Calculated properties

transition-state theory on r²SCAN+rVV10 run on a-Al2O3, reaction Al-O + CH3OH → Al-OCH3 + H-O of one molecule with one Al-O bond, attack at the Al of one AlO4 unit, on a typical 1.81 Å bond whose leaving O is shared by 4 Al at 105°, 106° and 109° to it (remark: not checked against measurements; a learned potential made the glass; other bonds change too; the search is unsure in glasses with a metal; includes a lasting rearrangement of the glass; a higher saddle may lie on the way; no tunnelling or back reaction) finished: log10 of the reaction rate per bond in s⁻¹ at 400 °C, in equilibrium with the gas at 1 bar = -36.1, log10 of the reaction rate per bond in s⁻¹ at 900 °C, in equilibrium with the gas at 1 bar = -19.6
transition-state theory on ωB97M-V//r²SCAN+rVV10 run on amorphous HfO2 with 6.7 OH per nm², reaction O-H* + Ru(tmm)(CO)3 → O-Ru(CO)3(tmm·H)* (Ru(tmm)(CO)3 = tricarbonyl(trimethylenemethane)ruthenium) at a full inhibitor layer of trimethoxy(propyl)silane (bound by Si(nPr)(OMe)3 + H* → SiC5H13O2* + CH4O; 2.5 per nm²), less one molecule per cell,, 1.19 nm² cell, gas at 10 Pa (remark: not checked against measurements; one patch of a glass that a learned potential made; other bonds change too; with estimated vibrations) finished: log10 kr (reverse reaction, kr in s⁻¹) at 250 °C = -3.5
PBEsol + Landauer transport run on Σ43 (761)[-111] symmetric tilt grain boundary in bcc Nb (remark: the same calculation in r2SCAN missed its lab check) finished: areal resistance = 0.446 fΩ m², mean probability of electron backscattering at the interface = 45.7 %, Landauer conductance per unit area = 1.025 ×10¹⁵ S/m²
rev-vdW-DF2 run on MoF3* → MoF2* + F* on the Si-terminated Mo3Si(110) surface (remark: this method missed its lab check; further bonds break past the saddle) finished: activation energy from the adsorbed reactant = 0.08 eV
harmonic transition-state theory on rev-vdW-DF2 run on reaction H2O* + O* → 2 OH* on Si-terminated C49-TiSi2(021) (axes a < c < b) (remark: this method missed its lab check on barriers) finished: log10 k_fwd (s⁻¹ per site, unit coverages) at 200 °C = 12.3, log10 k_fwd (s⁻¹ per site, unit coverages) at 300 °C = 12.2, log10 k_fwd (s⁻¹ per site, unit coverages) at 400 °C = 12.1, log10(k_rev/s⁻¹) at 300 °C, per site at unit coverages = 4.9
LAK on r²SCAN geometries run on amorphous In-Ga-Zn oxide (In:Ga:Zn = 5:1:6), O atom (neighbours Zn at 1.98 Å (which has 4 O), Zn at 2.00 Å (4 O), In at 2.04 Å (4 O); 3.4 Å from the defect) at interstitial H (charge -1; as H on metal; nearest metals Zn at 1.6 Å, In at 2.0 Å, Zn at 3.0 Å, Ga at 3.1 Å and Zn at 3.2 Å) (remark: such values missed their lab check; a learned potential made the glass; usually not the lowest form at this charge) finished: ¹⁷O quadrupolar coupling constant C_Q = -5.09 MHz, EFG asymmetry parameter η = 0.64
optB88-vdW//r²SCAN+rVV10 run on bare Cu(111), ethanethiol adsorbed, 0.88 nm² cell (remark: not checked against measurements) finished: molecular ΔE_ads (negative for binding) = -0.78 eV
LAK on r²SCAN geometries run on amorphous In-Ga oxide (In:Ga = 1:5), In atom (bonded to 5 O; 2.63 Å from the defect) at interstitial H (charge -1; as a hydroxyl; nearest metals Ga at 2.4 Å, Ga at 2.4 Å, In at 2.5 Å, In at 2.6 Å and Ga at 3.0 Å) (remark: such values missed their lab check, which had only other elements; a learned potential made the glass; metals trap two of the electrons, and in HSE06 such forms are almost never as stable as charge +1; the sign means little, as η is near 1) finished: ¹¹⁵In quadrupolar coupling constant C_Q = -276 MHz
ωB97X-D3(BJ) run on gaseous AsCl3⁻, doublet, anion of: arsenic trichloride finished: harmonic vibrational frequency of mode 1 of 6 (ascending order) = 36 1/cm, harmonic vibrational frequency of mode 2 of 6 (ascending order) = 104 1/cm, harmonic vibrational frequency of mode 3 of 6 (ascending order) = 156 1/cm, harmonic vibrational frequency of mode 4 of 6 (ascending order) = 202 1/cm, harmonic vibrational frequency of mode 5 of 6 (ascending order) = 243 1/cm, harmonic vibrational frequency of mode 6 of 6 (ascending order) = 398 1/cm
PBEsol on r²SCAN geometries run on extra lanthanum atom in organosilicate glass (SiCOH) in which every Si bears one methyl group, q = +1, cell-to-cell mean (remark: not checked against measurements; the glass is a bond-switching model; charge or spin leaves the guest in some cells; a saddle is unconfirmed; a lower path may be missing) finished: migration energy barrier to a distance of 10 Å, referenced to the lowest site = 3.36 eV
PBE0-D3(BJ)/SMD//B3LYP-D4 run on Si–Si bond-breaking reaction between water and SiH2(OH)-Si(GeH3)3 (a cluster representing SiGe) under aqueous conditions, neat H₂O, 3 added explicit H₂O, associative route other than the lowest-lying one located (remark: this method missed its lab check) finished: effective activation Gibbs energy at 25 °C (maximum rise above the lowest preceding minimum, reactants included) = 87.1 kJ mol⁻¹
r2SCAN run on SiC (space group F-43m), 30° Shockley partial, Burgers vector 1/6⟨112⟩, line along ⟨110⟩, glide plane (111), core structure: shuffle set, without the glide set's core column, dipole array with cores 14 Å apart (remark: this method missed its lab check; the cell has little or no gap, so it may not be converged; the structures' cores lie at unlike spacings) finished: average excess core energy per unit length of the C and Si cores over the most stable r2SCAN structure = 0.852 eV/Å